Simulation summary

Compound	Space group	Functional	Result
V3O5F	Pmn21	r2SCAN+U	average V Bader charge 2.16 e; average O Bader charge -1.14 e; average F Bader charge -0.77 e
Mn3RhSe6	R3	r²SCAN	average Mn Bader charge 1.18 e; average Rh Bader charge 0.38 e; average Se Bader charge -0.65 e
MgZr3Zn4	I4/mmm	r²SCAN	average Mg Bader charge 1.55 e; average Zr Bader charge 1.09 e; average Zn Bader charge -1.21 e
Ba2Si3	Cmcm	r²SCAN	average Ba Bader charge 1.10 e; average Si Bader charge -0.73 e
V2Rh3Pt3	P-6m2	r²SCAN	average V Bader charge 1.36 e; average Rh Bader charge -0.30 e; average Pt Bader charge -0.61 e
ZnGa2Sn	Cmcm	r²SCAN	average Zn Bader charge 0.01 e; average Ga Bader charge -0.09 e; average Sn Bader charge 0.18 e
YBiTe	I4/mmm	r2SCAN+rVV10	average Y Bader charge 1.78 e; average Bi Bader charge -0.52 e; average Te Bader charge -1.26 e
Y4MgRu2Ag	R-3m	r²SCAN	average Y Bader charge 1.44 e; average Mg Bader charge 1.04 e; average Ru Bader charge -2.76 e; average Ag Bader charge -1.30 e
Ca2Pt3O8	C2/m	r²SCAN	average Ca Bader charge 1.63 e; average Pt Bader charge 1.58 e; average O Bader charge -1.00 e
Cs6RaBr8	R-3	r2SCAN+rVV10	average Cs Bader charge 0.84 e; average Ra Bader charge 1.57 e; average Br Bader charge -0.82 e
C22H12Br2N2O2	Pc	r2SCAN+rVV10	average C Bader charge 0.03 e; average H Bader charge 0.06 e; average O Bader charge -0.40 e; average N Bader charge -0.26 e; average Br Bader charge -0.01 e
PuRu2SiC	Cmcm	r²SCAN	average Pu Bader charge 1.62 e; average Ru Bader charge -0.36 e; average Si Bader charge 0.21 e; average C Bader charge -1.11 e
Ca2LaZn	P4mm	r²SCAN	average Ca Bader charge 0.80 e; average La Bader charge 0.16 e; average Zn Bader charge -1.76 e
Sn4SbAs5	I4/mmm	r²SCAN	average Sn Bader charge 0.74 e; average Sb Bader charge 0.48 e; average As Bader charge -0.69 e
CsZrBS4	P21/m	r²SCAN	average Cs Bader charge 0.84 e; average Zr Bader charge 2.20 e; average B Bader charge 1.61 e; average S Bader charge -1.16 e
Ca2Co(BO3)2	C2/m	r2SCAN+U	average Ca Bader charge 1.63 e; average Co Bader charge 1.44 e; average B Bader charge 2.39 e; average O Bader charge -1.58 e
elpasolite Cs2LiYCl6	-	r2SCAN+rVV10	average Cs Bader charge 0.87 e; average Li Bader charge 0.92 e; average Y Bader charge 2.17 e; average Cl Bader charge -0.81 e
Ca3Pd2Bi3	Cmcm	r2SCAN+rVV10	average Ca Bader charge 1.39 e; average Pd Bader charge -0.93 e; average Bi Bader charge -0.77 e
BaCaGa	C2/m	r²SCAN	average Ba Bader charge 0.86 e; average Ca Bader charge 1.06 e; average Ga Bader charge -1.92 e
ScZrAs2	I4_1/amd	r²SCAN	average Sc Bader charge 1.64 e; average Zr Bader charge 1.73 e; average As Bader charge -1.68 e
Ca2MgPd2Ga5	P4/mbm	r²SCAN	average Ca Bader charge 1.35 e; average Mg Bader charge 1.50 e; average Pd Bader charge -0.95 e; average Ga Bader charge -0.46 e
AuSb2As	R-3m	r²SCAN	average Au Bader charge -0.61 e; average Sb Bader charge 0.50 e; average As Bader charge -0.39 e
BaPaNbO6	P-31c	r²SCAN	average Ba Bader charge 1.70 e; average Pa Bader charge 2.93 e; average Nb Bader charge 2.83 e; average O Bader charge -1.24 e
YIr2	P6_3/mmc	r²SCAN	average Y Bader charge 1.72 e; average Ir Bader charge -0.86 e